Simulation summary

formula, symmetry, case, method, remark, result
ordered Ba0.25Sr0.75ZrO3, Pm, "neutral missing O atom (site 3 of 8), 40 atoms per supercell", HISS, -, calculated largest spacing between adjacent energy levels near the Fermi level 4.233 eV; calculated E_LUMO − E_HOMO 1.678 eV
(010)-oriented ordered GeS0.4Se0.4Te0.2 surface, Cm, 3.9 Å thick film, HISS+SOC, -, calculated Eg 1.66 eV
HfZr2TaSe8, C2/m, "neutral missing Se atom (site 1 of 4), 24 atoms per supercell", DFT (r2SCAN), -, DOS near EF (about ±0.4 eV) 0.306 states/eV per atom
SrRuGa, P4/nmm, -, MACE-MPA-0 (machine-learned potential), without LO-TO splitting, highest phonon wavenumber at q = 0 (without LO–TO splitting) 220 cm-1
(11-20)-oriented ordered Mg0.8Zn0.2Se surface, R3m, 8.3 Å thick film, DFT (r2SCAN), -, surface energy per unit area 0.50 J m⁻²
ZB gallium arsenide, -, "substitutional Cu on the Ga site, 1 out of 16", DFT (PBEsol), "doubtful: the moment doesn't fit the electron count, so bands are partly filled on this k-mesh", net μ_spin per cell 0.866 Bohr magnetons; largest on-site spin moment 0.115 Bohr magnetons
Pt4Cu3Al3, P3m1, -, HISS, -, DOS near EF (about ±0.4 eV) 0.245 states/eV per atom
Ti4RuFe3, P4/mmm, "(110) surface, 4.2 Å film", hybrid DFT (HSE06), doubtful: it includes the strain energy of another functional's geometry, surface energy per unit area 3.10 J m⁻²